Simulation summary

HSE run on Ti2GaN in R-3m, +2.25% shear strain between [1-100] and [0001] (remark: without LO-TO splitting) finished: top optical phonon = 620 cm-1
PET-OMAD-S (machine-learned potential) run on cubic Ca3SnTe4 in #221 finished: volume = 31.2 Å³/atom
HISS run on B2 CoAl, +1.2% shear strain between [110] and [001] (remark: without LO-TO splitting) finished: top optical phonon = 362 cm-1
PBEsol+U run on tetragonal LaLuCu2O2S2 in #99 finished: mean electron mass = 0.30 m_e
GGA-PBEsol run on orthorhombic Ca3CdO4 in #47 finished: lowest optical phonon at the zone centre (negative if imaginary) = 106.1 cm⁻¹, mean electronic relative permittivity = 4.362, long-wavelength refractive index (mean over directions) = 2.089
HSE12s run on cubic ZrRh3B in #221 (remark: without LO-TO splitting) finished: top optical phonon = 545 cm-1
rVV10 run on trigonal Zr2SSeTe2 in #156, +1% uniaxial strain along [11-20], other dimensions held (remark: without LO-TO splitting) finished: top optical phonon = 271 cm-1
mBEEF run on monoclinic P2Se in #11, +0.75% biaxial strain in the (001) plane finished: computed smallest direct gap = 0.797 eV